Calculated properties

formula & case & method & remark & Ni-C bond length in the transition state (breaking bond) [Å] & TS imaginary mode frequency with a frozen slab (absolute value) [cm-1] & net Bader charge of the adsorbate at the transition state [e] & ΔZPE‡ (forward) [eV] \\
\hline
reaction NiCp(NO)* → Ni(NO)* + (Cp)* on Al/Ni-terminated NiAl(110) precovered with 2.1 CH3CH(CH2)CH3 per nm² & periodic surface cell of 0.94 square nanometres & rev-vdW-DF2 & a lower path may have been missed; DFT didn't follow the whole path & 2.80 & 61 & -1.81 & -0.10 \\